Calculated properties

Q: What does r2SCAN give for the (010) surface of YZrSe3 in P21/m (5.7 Å film)?
A: The surface formation energy is 0.77 J m-2.

Task: estimate the HSE06 result for the (100) surface of Mg2ZnO3 in Cmc21 (14.7 Å film).
Answer: surface formation energy 1.44 J m-2

Task: estimate the PET-MAD-S 1.6 (machine-learned potential) result for Mo3Nb2Ti in #35.
Answer: compression modulus 148 GPa

Task: estimate the MS2 result for a nanosheet of ScLiI4 in #12 (2 layers).
Answer: electron affinity (EA) 4.42 eV

Task: estimate the r2SCAN result for Cu2SnP2 in P-3m1.
Answer: density of states N(E) averaged over approximately E_F ± 0.2 eV 0.412 states/eV per atom

Task: estimate the r2SCAN+D3(BJ)-ATM result for Ga4InPAs4 in #160.
Answer: electron effective mass 0.05 m_0

Task: estimate the MS-B86bl result for the (001) CuNbTe2 surface in #11 (6.9 Å film).
Answer: theoretical VBM–CBM gap 0.00 eV

Q: What does PBEsol give for a Pt_Cu center in 3R-CuScO2 (1 in 7)?
A: The substitution energy E_sub is 1.26 eV.

Q: What does r2SCAN+SOC give for the (110) BiZnCu surface in #216 (6.6 Å film)?
A: The density of states N(E) averaged over approximately E_F ± 0.2 eV is 0.261 states/eV per atom.

Task: estimate the TM result for the (010) RuNbP surface in #62 (3.7 Å film).
Answer: density of states N(E) averaged over approximately E_F ± 0.2 eV 0.979 states/eV per atom

Task: estimate the DD-r2SCANH result for Zn4S3Te in P-4m2.
Answer: theoretical largest spacing between adjacent energy levels near the Fermi level 2.575 eV and theoretical occupied-unoccupied gap 2.575 eV

Q: What does PBEsol give for a neutral V_Al center (site 3 of 5) in Al5GaN4P2 in #8 (24-atom cell, from the pure elements)?
A: The formation energy is 4.35 eV.